Simulation summary

* monoclinic Ba2LaSbO6 [C2/m, no. 12]: SG4 mean high-frequency relative permittivity 4.348, direction-averaged n(0) 2.085